Computed values

crystal & space group & theory & remark & E$_f$ [eV per atom] & measured \\
\hline
WMo$_2$S$_4$Te$_2$ & Cm & rVV10 & - & -0.66 & - \\
Cd6S5Se & C222 & r2SCAN+rVV10 & doubtful: it includes the strain energy of another functional's geometry & -0.79 & - \\
Mo$_2$C (molybdenum hemicarbide) & P-3m1 & RPA@r2SCAN & - & -0.09 & Mo2C (phase not stated): formation enthalpy = -11 kcal/mol (298 K, combustion calorimetry) \\
PbCd$_3$Se$_4$ & Cm & DFT-LDA & - & -0.44 & - \\
Cs$_3$KSe$_2$ & P-4m2 & PET-OMAD-S (machine-learned potential) & - & -1.08 & - \\
Au$_2$ZnSiS$_4$ & I-4 & SCAN & doubtful: it includes the strain energy of another functional's geometry & -0.43 & - \\
Ba$_2$Al$_6$BiSb & Amm2 & GGA-PBEsol & - & -0.25 & - \\
LiYS2 & I-42d & GGA-PBEsol & - & -1.66 & - \\
La$_2$GaSe & R-3m & DFT-LDA & - & -1.19 & - \\
Au$_3$Al & P4/mmm & r2SCAN+SOC & - & -0.18 & - \\
zinc-blende MnN & F-43m & PET-OMat-S (machine-learned potential) & - & -0.40 & - \\
KNaCdSe$_2$ & I-4m2 & PET-OMAD-S (machine-learned potential) & - & -0.89 & - \\
Hg$_2$Te$_2$SeS$_3$ & Cm & MACE-MPA-0+D3(BJ) (machine-learned potential) & doubtful: it relaxed to a cell whose proportions differ from the given one's by over 8% & -0.09 & - \\
NaAlVO$_4$ & I-4 & OFR2 & doubtful: it includes the strain energy of another functional's geometry & -2.47 & - \\
Rb$_2$TeO$_3$ (rubidium tellurite) & P321 & r2SCAN meta-GGA & - & -1.61 & - \\
NbPdCu$_4$ & F-43m & PET-OMat-S (machine-learned potential) & - & -0.10 & - \\